First-principles data

| Crystal | Space group | Method | Result |
|---|---|---|---|
| Cu4AuSb | F-43m, No. 216 | DFT (r2SCAN) | R at λ = 450 nm 57 %; R at λ = 550 nm 67 %; R at λ = 633 nm 73 %; R at λ = 650 nm 74 % |
| ErOs2Si2 | I4/mmm, No. 139 | DFT (r2SCAN) | absorption cross section per particle volume (C_abs/V) for a small sphere immersed in water, 400 to 700 nm 19 μm²/μm³; absorption cross section per particle volume (C_abs/V) for a small sphere immersed in water, 700 to 1350 nm 8.1 μm²/μm³ |
| C8H7N3O | P21/c, No. 14 | r2SCAN+SOC | valence-band spin splitting 0.00 meV; spin-splitting coefficient αVB 0.00 eV Å; spin splitting ΔCB 0.00 meV; spin-splitting coefficient α for conduction electrons 0.00 eV Å |
| HfZr3Sn2C2 | P3m1, No. 156 | DFT (r2SCAN) | mean Bader atomic volume of hafnium 13.8 Å^3; mean Bader atomic volume of zirconium 14.2 Å^3; mean Bader atomic volume of tin 28.5 Å^3; mean Bader atomic volume of carbon 14.8 Å^3 |